Within r2SCAN+rVV10, the reaction Cl(g) → Cl(surface) on Ta(110) + 6.5 Cl/nm² (adsorbed on the bare surface) (0.92 nm² cell) (remark: this method missed its lab check) is found to have a mean reaction energy between zero coverage and this coverage of -4.95 eV.
The reaction OH(surface) + HBr(g) → Br(surface) + H2O(g) on hydroxylated MgO(111) surface (13.1 bridging OH per nm²) after substitution of 13.1 OH per nm² with Br (0.92 nm² cell) was studied in HSE06//r2SCAN+rVV10 (remark: not checked against measurements; a rebuilt layer, which a real surface needn't reach), where its mean reaction energy between zero coverage and this coverage equals 0.31 eV and its average ΔE of reaction over the coverage range from 9.8 per nm² to the present coverage equals 0.31 eV.
The reaction NH3(g) → N(surface) + 3/2 H2(g) on Al(100) + 9.4 N/nm² (adsorbed on the bare surface) (1.27 nm² cell) was studied in RPBE//r2SCAN+rVV10 (remark: r2SCAN+rVV10 missed its lab check; a rebuilt layer, which a real surface needn't reach), where its mean reaction energy between zero coverage and this coverage equals -0.65 eV.
Within rev-vdW-DF2//r2SCAN+rVV10, the reaction N(surface) + 3 HF(g) → 3 F(surface) + NH3(g) on AlN(0001), with three F for every four top Al atoms, after replacing 4.0 N per nm² by 3 F each (1.00 nm² cell) (remark: not checked against measurements; a rebuilt layer, which a real surface needn't reach; the polar slab has an unscreened field) is found to have a mean reaction energy between zero coverage and this coverage of -4.07 eV and an average ΔE of reaction over the coverage range from 3.0 per nm² to the present coverage of -3.61 eV.